First-principles data

Within B2GP-PLYP-D3(BJ)//ωB97X-D3(BJ), the gas-phase dissociative electron attachment e⁻ + InEtCl → InEt⁻ + Cl (remark: not checked against measurements) is found to have a thermochemical threshold energy at 0 K of 2.67 eV.
Within r2SCAN+rVV10, one Mn atom on free-standing monolayer 1T-PtS2 with two S vacancies, one in each face and as close as they can be (remark: this method missed its lab check; the empty opening is metastable; a lower state that displaces an atom of the sheet isn't counted) is found to have a binding energy (at its deepest site, against the free atom, positive if bound) of 4.11 eV, an energy relative to bulk Mn (at its deepest site) of -0.66 eV and an energy relative to an adatom on the pristine sheet (at its deepest site) of -1.24 eV.
the reaction SiH(OH)2-SiH3 + OH⁻ (Si-Si cleavage, aqueous, Si cluster model) (associative attack at 1 molar etchant, with 3 more water molecules included explicitly) was studied in ωB97M-V/C-PCM//B3LYP-D4 (remark: this method missed its lab check), where its Gibbs energy of the reactant complex relative to the separated reactants (25 °C) equals -13.0 kJ/mol, its Gibbs energy of the first transition state relative to the separated reactants (Si-O forms and H transfer, 25 °C) equals 26.2 kJ/mol, its Gibbs energy of the first intermediate relative to the separated reactants (adduct, 25 °C) equals 0.2 kJ/mol, its Gibbs energy of the second transition state relative to the separated reactants (Si-Si breaks, 25 °C) equals 4.5 kJ/mol, its Gibbs energy of the second intermediate relative to the separated reactants (with the bond broken and a new group on the center, 25 °C) equals -36.1 kJ/mol and its Gibbs energy of the third transition state relative to the separated reactants (H transfer, 25 °C) equals -28.6 kJ/mol.
the reaction Hf(N(CH3)2)2* + H* → Hf(N(CH3)2)* + HN(CH3)2* on Si-terminated HfSi(210) (axes b < c < a) was studied in harmonic transition-state theory on optB88-vdW//rev-vdW-DF2 (remark: the same calculation in rev-vdW-DF2 missed its lab check on barriers; a lower minimum lies just before the saddle; no saddle was found on the path), where its log10 of the forward rate constant in s⁻¹ (200 °C, per site at unit coverages) equals -1.6, its log10 of the forward rate constant in s⁻¹ (300 °C, per site at unit coverages) equals 1.1 and its log10 of the forward rate constant in s⁻¹ (400 °C, per site at unit coverages) equals 3.0.
the reaction MoO2Br* → MoOBr* + O* on Si-terminated tetragonal MoSi2(112) was studied in harmonic transition-state theory on RPBE//rev-vdW-DF2 (remark: the surface itself rearranges), where its log10 of the forward rate constant in s⁻¹ (200 °C) equals 0.9, its log10 of the forward rate constant in s⁻¹ (300 °C) equals 3.0 and its log10 of the forward rate constant in s⁻¹ (400 °C) equals 4.5.
Lanthanum at a substitutional site in diamond (carbon) (q = -1, defect density 1×10²⁰ cm⁻³, without phonon-carrier scattering) was studied in r2SCAN + T-matrix and Boltzmann transport (remark: this method missed its lab check on dopants that give free carriers), where its lattice thermal conductivity at 300 K (free paths limited by boundaries to 20 nm) equals 58.0 W/(m K), its lattice thermal conductivity at 300 K (free paths limited by boundaries to 100 nm) equals 145 W/(m K) and its lattice thermal conductivity at 300 K (free paths limited by boundaries to 1000 nm) equals 252 W/(m K).
the gas-phase dissociation SiEtCl2 → SiEtCl + Cl was studied in PBE0-D3(BJ)//ωB97X-D3(BJ) (remark: not checked against measurements), where its bond dissociation energy at 0 K equals 3.56 eV.
Gallium at a substitutional site in cubic metallic silver (#225) was studied in LAK + defect scattering theory, where its residual resistivity in the dilute limit equals 3.28 μΩ cm per at.%.
A surface O atom (bonded to H, and to F of the adsorbate; donating an H bond to O; 1.6 Å above the adsorbate-free surface's top heavy atom) beside reacted F2 (split into FHO (with OH from the slab, with no bond to the surface) and F (on Si)) on (0001) surface of α-quartz (SiO2) with 9.7 geminal silanol groups per nm² (surface concentration Γ = 0.70 nm⁻²) was studied in HSE06 ΔSCF on r2SCAN+rVV10 geometries (remark: its lab check passed, but had no case like this; other products may be lower; less sure, as electrons probably drifted into a level that the hole pulls down), where its core-level O 1s binding energy (from the vacuum level of the adsorbate-free surface, calibrated to one measured line) equals 540.82 eV and its core-level O 1s binding-energy shift (relative to the substrate's own line) equals 2.84 eV.
Within RPBE-D3//r2SCAN+rVV10, HfF4 adsorbed on Si(100)-(2×1), with one H on each dimer atom (coverage 0.85 per nm², intact) (remark: not checked against measurements) is found to have an adsorption energy (negative if bound) of -0.38 eV.
Within PBEsol ΔSCF on r2SCAN+rVV10 geometries, a surface Ta atom (bonded to 5 N, and to C of the adsorbate; 0.6 Å below the adsorbate-free surface's top heavy atom; one of 2 alike) beside intact adsorbed acetylacetone (enol) on bare, distorted (100) surface of cubic TaN (surface concentration Γ = 0.65 nm⁻²) (remark: its lab check passed, but had no case like this; the thin slab distorts; the surface is metastable, as it has a lower form; the slab is probably too thin, so it may be 0.4 eV off; at best metastable, as a reacted form is lower) is found to have a core-level Ta 4f7/2 binding-energy shift (relative to the substrate's own line) of -0.29 eV.
The reaction NiBr2* → Ni vacancy + NiBr2(g) at a top Ni atom (originally bonded to 5 Cl) on NiCl2 (10-14) (surface unit cell of 1.44 nm²) was studied in HSE06-D3(BJ)//r2SCAN+rVV10 (remark: not checked against measurements), where its desorption energy of the etch product equals 3.35 eV.
dissociative electron capture by gaseous TaH2Cl to give TaHCl + H⁻ was studied in CCSD(T)//ωB97X-D3(BJ) (remark: not checked against measurements; a ground state's spin is unsure), where its thermochemical threshold energy at 0 K equals 2.50 eV.
The initial uptake of isopropoxodimethylaluminium with no inhibitor on bare Cu(111) vs. methylated amorphous SiO2 standing in for SiOCH, σ(Si-CH3) = 2.8 nm⁻², σ(OH) = 1.4 nm⁻² (under 10 Pa of precursor) was studied in transition-state theory on rev-vdW-DF2//r2SCAN+rVV10 (no better than guessing on published processes) (remark: this method missed its lab check on sticking probabilities; first steps on ideal surfaces, not a film's selectivity; one patch of a glass that a learned potential made; the slab may have a lower form; this approach missed its lab check on selectivity; uptake on Cu(111) may be too high; uptake on SiOCH may be too high), where its log10 of the uptake rate on Cu(111) over that on SiOCH (150 °C) equals -0.4.
Within detailed balance with unit sticking on optB88-vdW//rev-vdW-DF2, Si2H6 adsorbed on the Si-terminated (112) surface of tetragonal WSi2 (remark: the same calculation in rev-vdW-DF2 missed its lab check on binding energies) is found to have a log10 of the desorption rate constant in s⁻¹ (200 °C) of 10.6, a log10 of the desorption rate constant in s⁻¹ (300 °C) of 11.3 and a log10 of the desorption rate constant in s⁻¹ (400 °C) of 11.8.
The reaction Ba* + F* + SiI4(g) → BaI* + SiFI3(g) at a top Ba atom (originally bonded to 7 F) on BaF2 (111) (surface unit cell of 1.48 nm²) was studied in ωB97M-V//r2SCAN+rVV10 (remark: not checked against measurements), where its reaction energy of the ligand's uptake equals -1.00 eV.
the product complex of the gas-phase reaction Hf(CH3O)3Cp + C6H5OH → Hf(OC6H5)(CH3O)2Cp + CH3OH (singlet; second reactant: a molecular model of a phenolic hydroxyl; surface modeled: an oxidised carbon mask, or a resist) was studied in ωB97M-V//ωB97X-D3(BJ) (remark: not checked against measurements), where its enthalpy at 298 K relative to the separated reactants equals -55.6 kJ/mol.
the step with initial state cyclo[CH(O)CHCHCHCH]* and final state CHCHCHCHCHO* on Ni (111) was studied in rev-vdW-DF2, where its C-C distance in the transition state (breaking bond) equals 1.99 Å, its magnitude of the transition state's imaginary frequency (rigid slab) equals 277 cm-1, its net Bader charge on the adsorbate in the transition state equals -0.94 e and its zero-point correction to the forward barrier equals -0.11 eV.
the Al adatom on Al-terminated D513 Cu2Al3(0001) (ideal cut) was studied in r2SCAN + transition-state theory with r2SCAN vibrations (remark: this method missed its lab check on pure metals' adatoms; another, rearranged cut of this plane is lower; this ideal face wouldn't be stable in equilibrium), where its log10 of the defect's own diffusion coefficient in cm²/s at 300 °C equals -9.6.
An H atom (neighbours Ga at 1.54 Å (which has 3 O); nearest O at 2.80 and 2.81 Å) at interstitial H (charge -1; as H on metal; nearest metals Ga at 1.5 Å, Ga at 3.6 Å, Ga at 3.6 Å and Zn at 3.9 Å) in underdense amorphous InGaZnO4 of density 4.75 g/cm³ was studied in r2SCAN meta-GGA (remark: such values missed their lab check, which had only other elements; a learned potential made the glass; usually not the lowest form at this charge), where its quadrupole coupling C_Q of ²H equals 0.078 MHz and its field-gradient asymmetry η equals 0.01.
CaIn (Pm-3m) (r2SCAN structure) was studied in r2SCAN meta-GGA (remark: the lattice has imaginary phonons at 295 K in one or more functionals), where its mean Fermi velocity equals 10.4 ×10⁵ m/s.
Within HSE06 hybrid DFT, Al on Si's site next to C on N's site in β-Si3N4 (P63/m) (charge +1, spin 1/2, on the N site with 3 Si at a mean 1.73 Å, about C1 symmetry, nucleus: Si with 3 N at 1.71 to 1.73 Å and 1 C at 1.93 Å, 1.93 Å from the atom with the most spin, the higher in isotropic coupling's size of 2 such) (remark: the isotropic part lacks core polarization) is found to have a principal ²⁹Si hyperfine value (smallest in size) of 17.4 MHz, a principal ²⁹Si hyperfine value (middle in size) of 22.2 MHz and a principal ²⁹Si hyperfine value (largest in size) of 23.6 MHz.
Within r2SCAN meta-GGA, the tin–vacancy complex (Sn_{Hf}–V_{O}) in monoclinic hafnium(IV) oxide (#14) (lowest-energy structure taken separately for each charge) (remark: not checked against measurements) is found to have a relaxation volume (charge 0) of -0.6 Å³, a slope of the formation energy with tensile biaxial strain in the (001) plane (charge 0) of 21 meV/% and a slope of the formation energy with tensile strain under uniaxial stress along [100] (charge 0) of 37 meV/%.
the short-circuited W/o-Hf0.5Zr0.5O2/W heterostructure (polar Pca2_1 phase, all layers (001)-oriented) (8 cation layers thick, ordered alloy, bcc W strained to match the film, abrupt interfaces, single domain, polarization referenced to cubic fluorite) was studied in LDA on r2SCAN+rVV10 geometries (remark: not checked against measurements; the electrode is strained by up to 5.2%), where its out-of-plane electric field in the film (negative if it opposes the polarization) equals 1.1 MV/cm.
Within r2SCAN+rVV10, triethylaluminium adsorbed on a full inhibitor layer of butanethiol (bound by BuSH → C4H9S* + ½ H2; 5.9 per nm²) on clean Mo(110) surface (1.54 nm² surface unit cell) (remark: not checked against measurements) is found to have a molecular adsorption energy (negative if bound) of -0.56 eV.
Within r2SCAN on r2SCAN+rVV10 geometries, intact adsorbed aniline on bare Ru(0001) (coverage 0.99 per nm²) is found to have a work function with the adsorbate of 3.52 eV.
The reaction Ru(tmm)(CO)3 → Ru(tmm)(CO)2* + CO (Ru(tmm)(CO)3 = tricarbonyl(trimethylenemethane)ruthenium) at a full inhibitor layer of (dimethylamino)trimethylsilane (bound by SiMe3(NMe2) + H* → SiC3H9* + C2H7N; 3.0 per nm²), less one molecule per cell, on hydroxylated ZrO2(-111) in the monoclinic phase, with 4.5 bridging OH/nm² (1.33 nm² surface unit cell) was studied in ωB97M-V//r2SCAN+rVV10 (remark: not checked against measurements; an unconfirmed saddle), where its transition-state energy (relative to the separated reactants) equals 0.82 eV, its activation barrier (from the adsorbed state) equals 1.69 eV and its shift of the transition-state energy by the inhibitor (inhibited less uninhibited surface, each at its best site) equals 0.14 eV.
Within LC-ωPBE-D3(BJ)/SMD//B3LYP-D4, the aqueous reaction of HOCl with GeH2(GeH3)-GeH3 (a model cluster for germanium) that oxidizes the Ge–Ge bond (+3 explicit H2O, 1 M etchant, 1-step oxidation) (remark: this method missed its lab check) is found to have a Gibbs energy of the reactant complex relative to the separated reactants (25 °C) of 24.9 kJ/mol, a Gibbs energy of the transition state relative to the separated reactants (2 Ge-O bonds form, Ge-Ge breaks, O-Cl breaks and H transfer, 25 °C) of 173.8 kJ/mol and a Gibbs energy of the product complex relative to the separated reactants (25 °C) of -269.6 kJ/mol.
The reaction MoCp2H2 → MoH(C5H5)2* + H* (MoCp2H2 = bis(cyclopentadienyl)dihydridomolybdenum) on model native oxide of Cu: Cu2O(100), bridging OH coverage 5.6 per nm² (1.43 nm² surface unit cell) was studied in optB88-vdW//r2SCAN+rVV10 (remark: r2SCAN+rVV10 missed its lab check on barriers; a lower path may exist), where its activation barrier (from the adsorbed state) equals 1.71 eV and its transition-state energy (relative to the separated reactants) equals 0.65 eV.
the elementary step WO(CH3)F3* + H* → WOF3* + CH4* on W(110) was studied in rev-vdW-DF2 (remark: this method missed its lab check), where its activation barrier from the separately adsorbed reactants equals 1.20 eV.
Within LC-ωPBE-D3(BJ)/SMD//B3LYP-D4, the scission by aqueous OH⁻ of the Ge–N bond in a Ge(OH)3-NHGe(OH)3 cluster modeling the oxidized surface of germanium nitride (associative attack at 1 molar etchant, with 3 more water molecules included explicitly) (remark: this method missed its lab check; the change with temperature is unreliable) is found to have a log10 of the Eyring rate per bond in s⁻¹ (80 °C, 1 mol/L of etchant) of 8.2.
Within r2SCAN with HSE06 band edges + a hydrogenic model with r2SCAN's band mass, an interstitial sodium atom in tetragonal GeSi3 (#115) (atomically ordered alloy) (remark: a lower state may be missing; this method missed its lab check) is found to have a transition level above valence band (+1/0) of 0.90 eV and a transition level below conduction band (+1/0) of 0.03 eV.